Compound, Space group, Case, observed, Theory, Remark, Result
PtAl5, P-3m1, -, -, PET-OMat-S (machine-learned potential), -, enthalpy of formation -0.26 eV per atom
BeHg2SSe2, Imm2, -, -, r²SCAN, -, computed E_g^dir 0.252 eV
WNi4Pd2Zn, P-4m2, -, -, MACE-MPA-0 (machine-learned potential), -, frequency of the lowest Γ-point optical mode (negative values denote imaginary frequencies) 100.2 cm^-1
CdMnSSe, Pmm2, FM state, -, r²SCAN, -, largest on-site spin moment 4.328 Bohr magnetons
C4H6I2N2Zn, Cmcm, at 4 GPa, -, MS1, doubtful, hole effective mass (harmonic mean over directions) 0.712 m_e
B5AlN4P2, R3, -, -, HSE, -, cell length a 4.933 Å; cell length c 15.11 Å; ρ_calc 3.114 g/cc; average nearest-neighbor distance 1.621 Å; shortest B nearest-neighbour distance 1.471 Å; longest B bond length in the first coordination shell 1.697 Å
NaBe2Zn2P3, R3m, R3m order with 67% unlike pairs, -, GGA-PBEsol, -, strong-absorption onset (α = 10 μm⁻¹) 1.895 eV; R at 589 nm 36.18 %; index of refraction at 589 nm 3.881; extinction coefficient at 589 nm 0.707; index of refraction at 193 nm 1.094; extinction coefficient at 193 nm 2.636
infinite-layer SrCuO2, -, at 2 GPa, SrCuO2 (phase not stated) at ambient pressure: optical gap = 1.8 eV, HSE12s+SOC, -, computed E_gap 0.00 eV